First-principles data

Formula; System; Functional; Remark; Result
bare Cu(111); "reaction MoO2Cl2 → MoO2Cl* + Cl* at a full inhibitor layer of pyridine (bound by pyridine → C5H4N* + ½ H2; 4.7 per nm²), less one molecule per cell,, 1.48 nm² cell"; optB88-vdW//r²SCAN+rVV10; "not checked against measurements; the inhibitors move aside, over an unknown barrier"; "ETS relative to the separated reactants -0.88 eV; activation barrier relative to the adsorbed state 0.41 eV; change in transition-state energy on inhibition, inhibited minus uninhibited, most favourable site on each surface -0.08 eV; reaction energy before product desorption, relative to the separated reactants -1.57 eV"
gas-phase GaF3···SiH2Cl2 adduct formed prior to ligand exchange to GaClF2 and SiH2ClF; 2S+1 = 1; ωB97X-D3(BJ); -; "entropy change from the isolated reactants at 298 K and 1 bar -140.0 J/(mol K); net Hirshfeld charge on the first reactant moiety -0.23 e"
lone Ru adatom on a suspended 1H-MoS2 sheet, one layer thick, strained 6% in biaxial tension, with two nearest S vacancies on opposite surfaces; adsorbed state, relaxed; r²SCAN+rVV10; the spin state depends on the k-mesh; "site-projected moment of Ru (Hirshfeld scheme) 0.28 Bohr magnetons; M_tot 2 Bohr magnetons"
silanol-terminated SiO2 (α-cristobalite, (101) face) with 4.9 single ≡Si–OH sites per nm²; "O atom (in C4H10AlO4; bonded to C and Al; accepting an H bond from O) of the adsorbed product of the step O-AlMe(OiPr)* + O3 → O-AlMe(OCMe2-OOOH)* (earlier: AlMe2(OiPr) monomer binds at O-H and loses Me as CH4), adsorption density 0.61 nm⁻²"; r²SCAN on r²SCAN+rVV10 geometries; the product may have lower forms; "ground-state Bader charge of O -1.38 e; Bader charge on O in the core-hole state, including the charge of the hole -0.79 e; Bader electron gain ΔN of the adsorbate in response to core ionization (overestimates the transferred charge) 0.12"